r2SCAN+D3(BJ) gives a 2D slab of rhombohedral ordered In₀.₅Ga₀.₅S [R3m, #160] (number of layers: 2) a m_e* of 0.22 m_e.

PBEsol+U predicts that ilmenite-type CaO₃Sn has a m_e* of 0.37 m_e.

LAK gives rutile HfO₂ [P4₂/mnm, #136] a m_e* of 0.78 m_e.

PBE predicts that trigonal GaIn₂N₆Sc₃ [P31m, #157] has a m_e* of 0.20 m_e.

LDA gives orthorhombic AsBrGa₂ [Pmn2₁, #31] a m_e* of 0.46 m_e.

r2SCAN predicts that monoclinic As₄B₅GaSb₂ [Cm, #8] has a m_e* of 0.35 m_e.

revPBE predicts that tetragonal Hf₂O₈SnZr [I4̄2m, #121] has a m_e* of 0.93 m_e.

PBEsol predicts that monoclinic C₃LiN₃Na₂O₃ [Cm, #8] has a m_e* of 0.67 m_e.

PBE predicts that monoclinic Al₆As₄PSb [Cm, #8] (remark: doubtful) has a m_e* of 0.33 m_e.

r2SCAN predicts that MoSSe [P63mc] has a m_e* of 0.55 m_e.

r2SCAN predicts that SnGe2N4 [P21/m] has a m_e* of 0.20 m_e.

PBE gives monoclinic S₂Se₄Sn₃ [C2/m, #12] a m_e* of 0.30 m_e.

r2SCAN predicts that cubic ordered Cs₀.₂₅Rb₀.₇₅Au [Im3̄m, #229] has a m_e* of 0.26 m_e.

PBE+D3(BJ) predicts that Ga2SeS [R3m] has a m_e* of 0.15 m_e.

LAK predicts that In2SeS [C2/m] has a m_e* of 0.27 m_e.

PBEsol predicts that rhombohedral ordered Mg₁.₅Cd₀.₅Sn₀.₅Si₀.₅O₄ [R3m, #160] has a m_e* of 0.29 m_e.

mBJ gives cubic AsBa₆N₂P [Fm3̄m, #225] a m_e* of 0.36 m_e.

optB88-vdW gives monoclinic AsN₅P₂ [Cm, #8] (remark: doubtful) a m_e* of 0.88 m_e.

PBE+D4 gives tetragonal ordered Cs₀.₅Rb₀.₅Br₀.₅I₀.₅ [I4/mmm, #139] a m_e* of 0.30 m_e.

vdW-DF-cx predicts that monoclinic AlInN₃Sc [Cc, #9] has a m_e* of 0.34 m_e.

PBE+D3(BJ) gives monoclinic ordered Hf₀.₇₅Zr₀.₂₅SSe [Pm, #6] a m_e* of 0.44 m_e.

SCAN gives orthorhombic AlAsGa₂NP [C222₁, #20] a m_e* of 0.12 m_e.

LDA gives Mg2TiSnO6 [R3] (remark: doubtful) a m_e* of 0.85 m_e.

PBE predicts that Cs3SnPb2Br9 [P-3m1] has a m_e* of 0.20 m_e.